{"formula": "NbCrTe5", "sg": "No. 11", "xc": "HSE", "total magnetic moment per atom [μB/atom]": 0.42}
{"formula": "CsCl-type ZrCo(110) slab", "case": "6.7 Å slab", "xc": "GGA-PBEsol", "remark": "not the ground state", "total magnetic moment per atom [μB/atom]": 0.02}
{"formula": "LaCuCoP2(100) slab", "sg": "No. 119", "case": "5.9 Å slab", "xc": "GGA-PBEsol", "total magnetic moment per atom [μB/atom]": 0.09}
{"formula": "GdNiO3", "sg": "Pnma", "case": "(100) surface, 8.2 Å film", "xc": "HSE", "total magnetic moment per atom [μB/atom]": 1.60}
{"formula": "FeIr5(010) slab", "sg": "No. 8", "case": "6.8 Å slab", "xc": "HSE12s", "total magnetic moment per atom [μB/atom]": 0.97}
{"formula": "tetragonal antiperovskite Cr3NAs(100) slab", "case": "5.3 Å slab", "xc": "GGA-PBEsol", "remark": "doubtful: the cells may be in different spin or electronic states, so their differences needn't come from the stated change", "total magnetic moment per atom [μB/atom]": 0.73}
{"formula": "MnIr2Al4", "case": "thin (0001)-oriented layer, approximately 13 Å thick, indexed in the ordered unit cell, with Ga on the outermost Al sites", "xc": "HSE", "total magnetic moment per atom [μB/atom]": 0.47}
{"formula": "Fe3RhCo2(110) slab", "sg": "No. 123", "case": "4.0 Å slab", "xc": "HSE", "total magnetic moment per atom [μB/atom]": 2.42}
{"formula": "Mo3PdSe8", "sg": "R-3", "xc": "GGA-PBEsol", "total magnetic moment per atom [μB/atom]": 0.30}
{"formula": "CrPdAs", "sg": "Pnma", "xc": "LDA", "total magnetic moment per atom [μB/atom]": 1.01}
{"formula": "Mn2SSe2", "sg": "No. 166", "case": "2D slab, thickness of 2 layers", "xc": "LDA", "total magnetic moment per atom [μB/atom]": 1.24}
{"formula": "ZrCoGe", "sg": "P4/nmm", "case": "(001) surface, 6.4 Å film", "xc": "TM", "total magnetic moment per atom [μB/atom]": 0.31}